compound, symmetry, case, functional, remark, result
RhAl, Pm-3m, "Ir migration by the vacancy mechanism, on Rh's site, paired with a vacancy of Rh", r²SCAN, not checked against measurements; activation energies built on it missed their lab check, migration energy for three-dimensional diffusion 4.39 eV; energy of the highest solute–vacancy exchange transition state above the lowest-energy solute–vacancy pair 4.39 eV
second TS of Si-N bond scission by H3PO4 in aqueous solution (SiF3-N(SiH3)2 cluster model of silicon nitride), -, "2 further explicit waters, etchant at 1 mol/L, associative path; at this point: H transfer", B3LYP-D4/C-PCM, -, interatomic distance r(Si-N) for the bond to the departing group 1.729 angstrom; imaginary frequency magnitude 492 cm-1
Au at the Σ5 (001) twist GB in bcc Mo, -, "substituting for Mo 0.4 Å from the boundary plane, one solute atom per 0.99 nm²", r²SCAN, this method missed its lab check, impurity segregation energy with respect to the substitutional position in bulk Mo (negative = attractive) -1.16 eV
silver adatom on tungsten (211), -, -, transition-state theory on PBEsol, the same calculation in r2SCAN+rVV10 missed its lab check on barriers; the search for paths was incomplete; a saddle lies slightly off the traced path, hopping rate per path in the easiest direction at 25 °C 4.6e+07 s⁻¹; hopping rate per path in the easiest direction at 100 °C 3.4e+08 s⁻¹; hopping rate per path in the easiest direction at 250 °C 3.4e+09 s⁻¹; hopping rate per path in the easiest direction at 400 °C 1.2e+10 s⁻¹
diamond cubic elemental silicon, -, "defect pair of Au at a substitutional site and a Li interstitial, charge -2, atom: Si with 3 Si at 2.33 to 2.36 Å, 1 Au at 2.40 Å and 1 Li at 2.69 Å, 2.4 Å from the defect", PBEsol ΔSCF on r2SCAN geometries, such values missed their lab check; one k-point can split like atoms by about 0.3 eV; the frozen core may make Si's shifts 10 to 20% too large, ΔBE(Si 2p) vs. defect-free bulk -1.01 eV
the aqueous equilibrium [Mn(H2O)6]²⁺ + I⁻ ⇌ [MnI(H2O)5]⁺ + H2O, -, -, PBE0-D3(BJ)/SMD//B3LYP-D4 with no outer waters, the same calculation in ωB97M-V/SMD missed its lab check; the method's mean absolute error on like measurements is 10.0 log units, log stability constant (log₁₀ K) at 25 °C 4.3
trimolybdenum silicide (Mo3Si), "Pm-3n, cubic", "freestanding [110]-oriented nanowire, 0.87 nm in diameter,, 28 atoms per repeat, as Mo21Si7", r²SCAN, not checked against measurements, energy ΔE above the bulk crystalline phase (T = 0 K) 1.294 eV per atom; excess energy per unit nominal surface area at 0 K 3.08 J/m²
copper (Cu), "Fm-3m, cubic", "P atom adsorption on the (100) surface, unreconstructed, with the step along [011], on the vicinal (9 -1 1) surface with terraces 11.4 Å wide, one P per 7.6 Å of step, with P at the step, bonded to 2 Cu of the step's foot, 2 Cu of the terrace and 1 Cu of the step's edge", GGA-PBEsol, -, z − z(unrelaxed step edge) -0.34 angstrom; lateral position relative to the bulk-terminated step edge (lower-terrace side positive) 2.44 angstrom; shortest phosphorus-copper distance 2.28 angstrom
amorphous In-Ga-Zn-O (In:Ga:Zn = 2:1:1), -, nearest metal to an H on metal at an O vacancy holding one H (charge +1), LAK ΔSCF on r2SCAN geometries, "not checked against measurements; a learned potential made the glass; without the cell's charged background, about 0.2 eV higher per unit of positive charge", "Ga 2p BE shift vs. the defect-free film's Ga mean (average of 8 Ga sites) 0.25 eV; minimum Ga 2p core-level binding-energy shift over 8 Ga sites (relative to the Ga mean in the defect-free film) -0.11 eV; Ga 2p core-level shift (CLS) from the mean Ga 2p BE of the defect-free film, maximum across the 8 sites that are Ga 0.59 eV"
a free-standing (011) film of 8 cation layers cut from non-polar orthorhombic (Pbcn) HfO2, -, "indexed on a 4.9 × 5.7 × 5.2 Å cell, with 2 H2O taken up on each face per 38 Å² cell", one-shot HSE06 on r2SCAN+rVV10 orbitals and geometries, this method missed its lab check; sensitive to the arrangement of H; the k-mesh can miss a band edge, ionisation energy from the bulk band edge (face with the higher vacuum level) 8.32 eV; IE from the bulk valence band edge (lower-E_vac face) 8.29 eV
Si3Ge (P-4m2) with a substitutional Sn concentration of 1.9×10²⁰/cm³ (0.521% of Si lattice sites), -, "ordered alloy, periodic array of neutral dopants, site beside 2 Si and 2 Ge, at the undoped r2SCAN lattice, site symmetry mm2, no spin-orbit coupling", LAK on r2SCAN geometries, "not checked against measurements; another form is close in energy, and other methods may prefer it", "zone-folding-corrected conduction-band group velocity relative to the undoped band's, at the Fermi level that one electron per dopant would give 1; conduction-band spectral weight after unfolding, at the energy one electron per impurity atom would reach 100 %; Sn-derived fraction of the conduction band (CB) at the nominal Fermi level for one electron per impurity 0.5 %; projected weight of the undoped conduction band on the atom to be replaced, at the level one electron per dopant would reach 0.4 %"
hydroxylated wz-ZnO(0001) (5.6 μ-OH nm⁻²), -, "C atom (in CHO2; bonded to H and 2 O) of the adsorbed product of the step OH* + HCOOH → O2CH* + H2O, coverage 0.92 per nm²", r2SCAN on r2SCAN+rVV10 geometries, "the slab has an unscreened polarization field; the product may have lower forms; less sure, as electrons probably drifted into a level that the hole pulls down", "Bader charge on core-ionised C, counting the hole's positive charge 0.45 e; number of electrons gained by the adsorbate on core-hole formation from Bader analysis, which overestimates the charge transfer 0.47"
V_O decorated with 2 H near the interface between SiO2 and the (11-20) face of 4H-SiC, -, 0.6 Å into the amorphous SiO2 from interface 1, r²SCAN, one site in one model; the passivant doesn't stay bonded at the defect; this method missed its lab check, "C–H separation at charge state 0 1.082 angstrom; harmonic C-H stretching-mode wavenumber (q = 0) 3185 cm-1; anharmonic ν(C-H), q = 0 3074 cm-1; C-D stretch frequency in the harmonic approximation, charge state 0 2338 cm-1; C-D local vibrational mode (LVM) frequency with anharmonic correction, charge state 0 2278 cm-1"
self-trapped holes (a peroxide at charge +2) in amorphous In-Ga-Zn oxide (In:Ga:Zn = 2:3:1), -, "on atoms within a few Å of an O site at the top of the valence band, originally bonded to Ga at 1.86 Å, Zn at 1.88 Å, In at 2.06 Å", DD-PBE0, "a learned potential made the glass; not checked against measurements, and a related check on crystals missed; a single hole may be bound too weakly; one site in one model; a lower form of another sort isn't counted", effective Hubbard correlation energy U of the defect -0.91 eV
reaction SiH3N(CH3)2* → N(CH3)2* + SiH3* on Ru/Si-terminated CsCl-type RuSi(110) precovered with 12.3 F per nm², -, 0.97 nm² cell, harmonic transition-state theory on optB88-vdW//rev-vdW-DF2, "the same calculation in rev-vdW-DF2 missed its lab check on clean surfaces' barriers; the surface itself rearranges; the layer rearranges into a lower form than its reference; an adsorbed state may be short-lived; it may split as it lands; the layer has a lower arrangement that the search missed; counts from the reactant's rearranged layer; the top may be too high, as its layer is in a higher form than the reactant's; may include a further rebuilding of the surface; only an estimate, as no saddle converged; may be too fast, as any rise to the separated fragments isn't counted", log10 k_fwd (s⁻¹) at 200 °C -54.0; log10 k_fwd (s⁻¹) at 300 °C -42.5; log10 k_fwd (s⁻¹) at 400 °C -34.4
GaAl3P4, "P-43m, cubic", "Pd at the Al position, an ordered alloy, in the growth that favours it most, with chemical potentials relative to the elements of -0.74 eV for Pd and -1.12 eV for Al", r2SCAN with HSE06 band edges, not checked against measurements, defect formation energy of the +2 charge state for EF at the valence band edge 1.76 eV; defect formation energy of the +1 charge state for EF at the valence band edge 1.88 eV; defect formation energy of the 0 charge state for EF at the valence band edge 2.45 eV; defect formation energy of the -1 charge state for EF at the valence band edge 3.64 eV; defect formation energy of the -2 charge state for EF at the valence band edge 5.58 eV; defect formation energy E^f for a mid-gap Fermi level 2.45 eV
reaction Al(iPr-amd)(CH3)2* → Al(CH3)2* + iPr-amd* on Al-terminated θ-CuAl2(001), -, "iPr-amd: N,N'-diisopropylacetamidinate", harmonic transition-state theory on rev-vdW-DF2, this method missed its lab check on barriers, reactive sticking coefficient at 300 °C (log10) -1.9
heavily phosphorus-doped In2O3 (Ia-3) with 6.25% indium-site substitution (1.9×10²¹ cm⁻³), -, "periodic array of neutral dopants, site beside 6 O, at the undoped r2SCAN lattice, site symmetry 2", r²SCAN, not checked against measurements; the host is distorted throughout the cell, "SOC-induced change in EF − E_CBM (undoped host, rigid-band approximation, same electron concentration) -0.001 eV"
cubic scandium(III) oxide, "Ia-3, cubic", "defect pair of F at the O position and N at the O position, charge -1, C1 symmetry, atom: the defect's N, with 4 Sc as neighbours", r²SCAN, -, "highest single-atom vibrational wavenumber with all other atoms frozen 654 cm-1; ν̃_E (intermediate-stiffness axis, all other atoms fixed) 511 cm-1; Einstein wavenumber along the softest principal axis (all other atoms fixed) 471 cm-1"
(0001) face of bare ruthenium, -, "ordered monolayer of the phosphonic acid C6H2F5O3P (R-PO(OH)2 → RPO3H* + ½ H2, R = pentafluorophenyl), 2.65 molecules per nm², 1 per cell", r2SCAN+rVV10 on rev-vdW-DF2 geometries, this kind of calculation missed its lab check; such changes were mostly too negative, work function change upon coating -0.80 eV
ZB indium(III) phosphide, -, "Ga at the P position, charge 0, spin 1, about C3v symmetry, nucleus: In with 3 P at 2.54 to 2.57 Å and 1 Ga at 2.69 Å, 2.69 Å from the atom with the most spin, mean of 3 alike", DD-PBE0 on HSE06 geometries, the ground state is unsure; the isotropic part lacks core polarization, ¹¹⁵In isotropic hyperfine constant 266 MHz; ¹¹⁵In dipolar hyperfine coupling T (A∥ = A_iso + 2T) 42.9 MHz
monoclinic ZrO2, P21/c, "Cl on O's site next to Ta on Zr's site, charge -2, on the O site with 3 Zr at 2.05 to 2.16 Å, atom: Ta with 5 O at 2.02 to 2.22 Å, 1 Cl at 2.46 Å and 1 Zr at 2.71 Å, part of the defect", r²SCAN, -, Ta Bader charge q (ground state) 1.77 e
amorphous In-Ga-Zn oxide (In:Ga:Zn = 3:2:1), -, hydroxyl's O at interstitial H (charge -1; with two electrons trapped on metals), HSE06 ΔSCF on r2SCAN geometries, "a learned potential made the glass; without the cell's charged background, about 0.2 eV higher per unit of positive charge; most sites may ionize in a larger cell; some sites aren't minima in HSE06; some sites include a lasting rearrangement of the glass; most sites are probably less stable than at charge +1", "O 1s core-level binding energy shift relative to the O average in the defect-free film, averaged over the 6 sites bonded to 1 In and 1 Ga 1.43 eV; site-averaged O 1s CLS in 1 In + 1 Ga + 1 Zn coordination (3 sites, site BE minus mean O BE in the defect-free film) 0.66 eV"
oxygen vacancy (V_O) in the vicinity of the GeO2/Ge(111) interface, -, "2.3 Å into the amorphous GeO2 from interface 1, at a site bonded to 2 Ge", HSE06, one site in one model, "total spin magnetic moment (q = +1) 1 μ_B; nearest Ge–Ge spacing across the vacancy for q = +1 3.18 angstrom; largest Hirshfeld atomic magnetic moment, on Ge, in charge state +1 0.28 μ_B"